Calculated properties

Compound & System & Functional & Remark & Result \\
\hline
gas-phase oxidative addition MoCp(CO)(NO) + SiH2Cl2 → MoH(SiHCl2)Cp(CO)(NO) & - & r²SCAN-D4//ωB97X-D3(BJ) (ωB97X-V for some structures) & the same calculation in ωB97M-V missed its lab check on transition metals' reaction enthalpies; the bond is only partly broken in the product & heat of reaction ΔH at 298 K -176.1 kJ/mol \\
gas-phase reaction Rh(MeCp)(chd) → Rh(MeCp) + chd & chd: 1,3-cyclohexadiene & RPBE//PBE0-D3(BJ) & not checked against measurements & ΔH$_{rxn}$ at 298 K 283.0 kJ/mol \\
abstraction IrCl3(g) + H(g) → IrCl2(g) + HCl(g) & - & r²SCAN-D4//ωB97X-D3(BJ) & the same calculation in ωB97M-V missed its lab check on transition metals' reaction enthalpies; strong spin-orbit coupling is left out & heat of reaction ΔH at 298 K -167.2 kJ/mol \\
the gas-phase oxidative addition Ir(acac)(CO) + SiH2Cl2 → IrH(SiHCl2)(acac)(CO) & acac: acetylacetonate & PW6B95-D3(BJ)//ωB97X-D3(BJ) & the same calculation in ωB97M-V missed its lab check on transition metals' reaction enthalpies & heat of reaction ΔH at 298 K -261.1 kJ/mol \\
gas-phase reaction Al(N(CH3)2)(C2H5)2 → AlH(N(CH3)2)(C2H5) + C2H4 & - & r²SCAN+rVV10//PBE0-D3(BJ) & the same calculation in ωB97M-V missed its lab check & ΔH$_{rxn}$ at 298 K 124.2 kJ/mol \\
the gas-phase reaction TeH(CF3) → Te + CHF3 & - & PBE0-D3(BJ) & not checked against measurements; spin-orbit coupling is treated only roughly & heat of reaction at 298 K (ΔH, negative if exothermic) 51.0 kJ/mol; reaction entropy change at 298 K, 1 bar 109 J/(mol K) \\
gas-phase reaction WOI → WO + I & - & CCSD(T)//PBE0-D3(BJ) & not checked against measurements; spin-orbit coupling is treated only roughly; a ground state's spin is unsure & ΔH$_{rxn}$ at 298 K 291.7 kJ/mol \\
gas-phase reaction MoO2Br2 + SiF(OSiH3)3 → MoO2BrF + SiBr(OSiH3)3 & second reactant: a molecular model of a fluoride; surface modeled: silica & PBE0-D3(BJ)//ωB97X-D3(BJ) & not checked against measurements & heat of reaction ΔH at 298 K 63.6 kJ/mol \\